DFT results

Formula  Symmetry  Case  Functional  Remark  Result  experiment
YCu2Si2  I4/mmm  -  r2SCAN+rVV10  -  electronic density of states near the Fermi level (within about 0.2 eV) 0.222 states/eV per atom  -
cubic Ag  No. 225  -0.8% strain applied along the [111] axis  SCAN  -  electronic density of states near the Fermi level (within about 0.2 eV) 0.254 states/eV per atom; Fermi velocity averaged over the Fermi surface 14.78 10⁵ m/s; isotropically averaged Drude plasma energy 9.367 eV; ab-plane unscreened plasma frequency 9.351 eV; c-axis Drude plasma frequency 9.401 eV; ρ0λ averaged over transport directions 8.453 10⁻¹⁶ Ω m²  unstrained Ag (Fm-3m): plasma energy 9.2 eV (Drude plasma energy), plasma energy 9.1 eV (300 K, infrared Drude fit), plasma energy 9.02 eV (Drude fit to optical data)
rhombohedral Zn2GaGe  No. 160  same cell size and shape as GaAl2Ge  HISS  -  electronic density of states near the Fermi level (within about 0.2 eV) 0.338 states/eV per atom; Fermi velocity averaged over the Fermi surface 12.14 10⁵ m/s  -
Sc2SbTe  P4/mmm  -  r2SCAN  -  electronic density of states near the Fermi level (within about 0.2 eV) 0.498 states/eV per atom; Fermi velocity averaged over the Fermi surface 5.355 10⁵ m/s; isotropically averaged Drude plasma energy 4.095 eV; ab-plane unscreened plasma frequency 4.082 eV; c-axis Drude plasma frequency 4.120 eV; ρ0λ averaged over transport directions 17.59 10⁻¹⁶ Ω m²  -
cubic YLaMg4  No. 216  -4.5% biaxial strain parallel to (110)  LDA  -  electronic density of states near the Fermi level (within about 0.2 eV) 1.020 states/eV per atom  -
tetragonal InZn2MgCa  No. 119  same cell size and shape as CaMgZn2Al  r2SCAN+D4  -  electronic density of states near the Fermi level (within about 0.2 eV) 0.434 states/eV per atom  -
cubic ZnNi4Yb  No. 216  -  HSE06  doubtful  electronic density of states near the Fermi level (within about 0.2 eV) 0.456 states/eV per atom; electron spin polarization in an energy window around EF -59.23 %  -
NiS2  Pnnm  -  PBEsol  -  electronic density of states near the Fermi level (within about 0.2 eV) 0.735 states/eV per atom  -
TaW  Cmmm  -  AM05  -  electronic density of states near the Fermi level (within about 0.2 eV) 0.755 states/eV per atom; Fermi velocity averaged over the Fermi surface 6.379 10⁵ m/s  -
cubic CrW3  No. 225  -  AM05  -  electronic density of states near the Fermi level (within about 0.2 eV) 0.551 states/eV per atom  -
cubic NbO  No. 221  -  WC  -  electronic density of states near the Fermi level (within about 0.2 eV) 0.389 states/eV per atom  -
cubic Al3W  No. 221  -  vdW-DF3-opt2  -  electronic density of states near the Fermi level (within about 0.2 eV) 0.777 states/eV per atom; Fermi velocity averaged over the Fermi surface 4.086 10⁵ m/s  -